First-principles data

Calculations on Sc4Te7Se (P1) with r2SCAN yield a nearest-neighbor distance averaged over Te atoms of 2.817 angstrom.
Calculations on BeMg3TeS3 (Cm) with r2SCAN yield a nearest-neighbor distance averaged over Te atoms of 2.426 angstrom and a nearest-neighbor distance averaged over S atoms of 2.292 angstrom.
Calculations on Sb2As2TeSe5 (Cm) with r2SCAN+D3(BJ) yield a nearest-neighbor distance averaged over Te atoms of 2.931 angstrom and a nearest-neighbor distance averaged over Se atoms of 2.551 angstrom.
Calculations on BeAg2SnTe3Se (P1) with HSE06 yield a nearest-neighbor distance averaged over Te atoms of 2.457 angstrom.
With r2SCAN+D3(BJ), we obtain for orthorhombic S2TeTi (Pmn21, no. 31) a nearest-neighbor distance averaged over Te atoms of 2.421 angstrom.